Calculated properties

formula	symmetry	system	theory	remark	result
VMo$_{2}$C$_{2}$(11$\bar{2}$0)	R$\bar{3}$m, No. 166	d$_{slab}$ = 5.9 Å	DFT (PBEsol)	-	theoretical bandgap 0.00 eV
Mn	I$\bar{4}$3m, No. 217	substitutional Co impurity (CoMn) (site 1 of 4), 1/29 substitution	r2SCAN meta-GGA	doubtful	substitution energy E$_{sub}$ 1.09 eV